Calculated properties

| Compound | Space group | Theory | Remark | Magnetic moment per atom [μB per atom] |
|---|---|---|---|---|
| ScSe3 (scandium selenide) | P21/m | vdW-DF-cx | - | 0.00 |
| Pb3SnTe4 | Pm-3m | r²SCAN+rVV10 | - | 0.00 |
| HfZr2N3 | Immm | r2SCAN meta-GGA | - | 0.00 |
| BaSnF4 | P4/nmm | HSE06+D3 | - | 0.00 |
| Gd2HgS4 (gadolinium mercury sulfide) | I-42d | r2SCAN meta-GGA | - | 0.00 |
| Cu4TiTe4 (copper titanium telluride) | I-42m | r2SCAN meta-GGA | - | 0.00 |
| CsEuMo2O8 (cesium europium molybdenum oxide) | Pccm | r2SCAN meta-GGA | the magnetic order is undecided | 0.50 |
| BaMgCdSe3 (barium magnesium cadmium selenide) | Cmcm | r²SCAN+rVV10 | - | 0.00 |